First-principles data

Q: What does r2SCAN give for Sr2PdZn in R3m?
A: The unit-cell parameter a is 4.427 Å, the lattice constant c is 23.66 Å, the ρ is 4.307 g/cc, the mean nearest-neighbour (NN) spacing is 2.907 Å and the minimum interatomic distance is 2.556 Å.

Q: What does r2SCAN give for tin substituting for tantalum in Ta2O5 in Pmmn (dopant: Sn, 12.5%)?
A: The unit-cell parameter a is 3.853 Å, the unit cell dimension b is 13.10 Å, the lattice constant c is 3.867 Å, the avg. dopant–NN distance (6 neighbors) is 2.048 Å and the ΔV/V (per-atom volumes) is 0.912 %.